Calculated properties

compound & space group & case & theory & remark & result \\
\hline
TiC & Fm-3m & Li migration by the interstitial mechanism & r2SCAN & - & Bader charge of Li in the lowest-energy configuration 0.76 e; magnetic moment of Li in the lowest-energy state 0 μ_B; defect-induced volume change upon relaxation, lowest-energy state 8.4 Å3; minimum Li-C distance in the ground state 1.89 Å; minimum Li-Ti distance in the ground state 2.06 Å \\
alpha-quartz SiO$_2$ & P3$_2$21 & germanium-on-silicon substitution complexed with an interstitial lithium atom, charge +1, atom: Li with 4 O at 1.93 to 1.98 Å and 2 Si at 2.56 to 2.59 Å, part of the defect & r2SCAN & - & QTAIM atomic charge of Li in the ground state 0.87 e \\
Li atom dissolved interstitially in amorphous Ir$_{45}$Ta$_{55}$ & - & geometry-optimized from the largest cavities, site average & r2SCAN & a learned potential made the glass & Bader charge of Li at its equilibrium site 0.80 e; Bader volume of Li at its equilibrium site 2.6 Å3; Li magnetic moment at the energy minimum 0 μ_B; d$_{min}$(Li–X) at rest, X = any neighbouring atom 2.33 Å \\
Li atom dissolved interstitially in amorphous W$_{64}$B$_{20}$N$_{16}$ & - & geometry-optimized from the largest cavities, site average & r2SCAN & a learned potential made the glass & Bader charge of Li at the saddle point of the lowest-barrier hop 0.82 e; Bader volume of Li at the transition state of the easiest hop 2.5 Å3; m_Li at the transition state (TS) of the lowest-barrier hop 0 μ_B; nearest-neighbor distance of Li at the saddle point of the lowest-barrier hop 1.84 Å \\
NbC & Fm$\bar{3}$m & interstitial lithium atom & r2SCAN & - & net Bader charge of lithium 0.76 e; atomic magnetic moment of lithium 0 μ_B; relaxation volume ΔV$_{rel}$ 8.2 Å3; d$_{min}$(Li-C) 1.92 Å; d$_{min}$(Li-Nb) 2.19 Å \\